First-principles data

hafnium disilicide (Cmcm, #63), Hf monovacancy (V_Hf) by r2SCAN + transition-state theory with r2SCAN vibrations (remark: this method missed its lab check on diffusion in compounds; a lower path may exist) -> lg D of the migrating defect in the [100] direction (a axis), D in cm² s⁻¹, 300 °C -48.6